Calculated properties

Q: What does r2SCAN+rVV10 give for Ac1 Br6 Ca1 K1 [No. 163]?
A: The mean atoms-in-molecules (AIM) basin volume for K is 22.5 Å^3, the mean atoms-in-molecules (AIM) basin volume for Ca is 13.7 Å^3, the mean atoms-in-molecules (AIM) basin volume for Ac is 25.7 Å^3 and the mean atoms-in-molecules (AIM) basin volume for Br is 45.2 Å^3.

Q: What does r2SCAN meta-GGA give for Ti2MoAl3 [Cmmm]?
A: The unscreened Drude plasma frequency ħω_p is 4.51 eV, the minimum principal-axis bare plasma energy ħω_p,min is 3.81 eV, the lowest plasmon excitation energy is 16.89 eV, the fraction of incident sunlight absorbed by an opaque specimen is 41 %, the visible light transmittance of a 10 nm film is 23 % and the spectral width of the hyperbolic regime is 0.00 eV.

Q: What does r2SCAN meta-GGA give for Ca1 P3 [No. 12]?
A: The N(E_F) is 0.013 per eV per atom.

Task: estimate the HSE06 hybrid DFT result for O4 V1 Zr1 [No. 65].
Answer: calculated energy band gap 2.56 eV

Q: What does r2SCAN meta-GGA give for As3 Ca2 Mg2 [No. 12]?
A: The modulus of elasticity in shear is 34.6 GPa, the tensile modulus is 85.0 GPa, the Poisson's coefficient ν is 0.23, the ρ is 3.54 g/cc, the bulk modulus (K) is 51.5 GPa and the universal elastic anisotropy (A_U) is 0.25.

Q: What does r2SCAN meta-GGA give for Ag1 Cu2 S4 Si1 [No. 121]?
A: The CIE 1976 lightness is 43, the color coordinate a* is -3, the CIELAB yellow-blue coordinate b* is -10 and the C* (CIELAB color) is 11.

Q: What does r2SCAN meta-GGA give for MgH₄C₄O₆ [No. 15]?
A: The hole effective mass along a direction 14° from [10−1] is 3.6 m0, the hole effective mass along a direction 6° from [101] is 7.4 m0 and the hole effective mass along b is 45 m0.

Q: What does r2SCAN meta-GGA give for B4 Mn1 V1 W2 [No. 25]?
A: The interband ε_2 at 0.5 eV is 62, the interband ε_2 at 0.75 eV is 39, the interband ε_2 at 1 eV is 42, the interband ε_2 at 1.25 eV is 38, the interband ε_2 at 1.5 eV is 29 and the interband ε_2 at 2 eV is 22.

Task: estimate the r2SCAN meta-GGA result for Al1 Ti1 Zr1 [No. 194].
Answer: average partial charge on zirconium by Bader partitioning 0.71 e, average partial charge on titanium by Bader partitioning 0.63 e and average partial charge on aluminum by Bader partitioning -1.34 e

Task: estimate the r2SCAN meta-GGA result for Ca5 Mg3 [No. 65] (remark: metallic, and in good metals electrons carry most of the heat).
Answer: Pugh ratio (K/G) 1.92, longitudinal elastic wave velocity (v_l) 4.83 km s⁻¹, transverse sound velocity 2.68 km s⁻¹, average sound velocity 2.98 km s⁻¹, Debye temperature 274 K and minimum lattice thermal conductivity κ_min 0.54 W/m-K

Measurements on Cs2NaLaBr6 (elpasolite) find a density of 3.93 g/cm³ (single crystal, Ce-doped).
Task: estimate the r2SCAN+rVV10 result for elpasolite Cs₂NaLaBr₆.
Answer: modulus of elasticity in shear 10.0 GPa, tensile modulus 25.6 GPa, Poisson's coefficient ν 0.28, ρ 4.00 g/cc, bulk modulus (K) 19.3 GPa and universal elastic anisotropy (A_U) 0.94

Q: What does r2SCAN+rVV10 shifted to the HSE06 gap give for As1 In1 Se3 [No. 12]?
A: The refractive index (589 nm, 5° from c) is 2.76, the refractive index n_b at 589 nm is 3.04 and the index of refraction at 589 nm approximately perpendicular to the bc-plane is 3.10.

Q: What does r2SCAN meta-GGA give for Cs2W2O7 [P21/c]?
A: The average partial charge on cesium by Bader partitioning is 0.89 e, the average partial charge on tungsten by Bader partitioning is 3.08 e and the average partial charge on oxygen by Bader partitioning is -1.14 e.

Task: estimate the r2SCAN meta-GGA result for Mg1 Pd2 Zn3 [No. 15].
Answer: Pd 4d projected DOS at the Fermi level (states/eV per Pd atom) 0.14 and Zn 3d projected DOS at the Fermi level (states/eV per Zn atom) 0.006

Task: estimate the r2SCAN meta-GGA result for Li2CrHf2S6 [C2/m].
Answer: V_zz(Li) 0.01 ×10²¹ V/m², EFG asymmetry (Li) 0.02, magnitude of C_Q(Li) 0.0099 MHz, highest ν_NQR(Li) 0.005 MHz, V_zz(Cr) 6.19 ×10²¹ V/m² and EFG asymmetry (Cr) 0.31

Q: What does HSE06 hybrid DFT give for Ba2HfSe4 [I4/mmm]?
A: The calculated energy band gap is 1.16 eV.